Simulation summary

* ordered Zr0.5Ti0.5N [C2, No. 5], -4.5% biaxial strain in the (010) plane, other dimensions held: hybrid DFT (HSE06) electronic density of states near the Fermi level (within about 0.4 eV) 0.287 states/eV per atom
* ZrIr2Pt [P4/mmm, No. 123]: vdW-DF-cx bulk modulus 284 GPa
* Au2Co2TeO6 [C2/m, No. 12], on the lattice of Ag2Co2TeO6: hybrid DFT (HSE06) calculated E_gap 1.3 eV
* Ta2Pd2AlIn [P-4m2]: DFT (PBEsol) (remark: doubtful: the gap is so narrow that the bands may be inverted) hole effective mass (harmonic mean over directions) 0.141 m0